glassy InGaZnO4, O atom (of those within 4 Å) whose 1s level changes most at an O vacancy holding one H (charge +1); DFT (r2SCAN) (remark: such values missed their lab check; a learned potential made the glass; some sites aren't minima in HSE06; some sites include a lasting rearrangement of the glass); size of the quadrupole coupling C_Q of ¹⁷O (mean over the 7 sites where it's bonded to 2 In, 1 Ga and 1 Zn): 2.70 MHz; average absolute ¹⁷O quadrupole coupling constant C_Q for the 3 sites where O is bonded to 2 In and 2 Zn: 1.89 MHz; average absolute ¹⁷O quadrupole coupling constant C_Q for the 4 sites where O is bonded to 3 In and 1 Zn: 2.38 MHz; average absolute ¹⁷O quadrupole coupling constant C_Q for the 5 sites where O is bonded to 1 In and 2 Ga: 5.77 MHz; size of the quadrupole coupling C_Q of ¹⁷O (mean over the 3 sites where it's bonded to 1 In, 2 Ga and 1 Zn): 2.73 MHz; size of the quadrupole coupling C_Q of ¹⁷O (mean over the 4 sites where it's bonded to 1 In, 1 Ga and 1 Zn): 4.86 MHz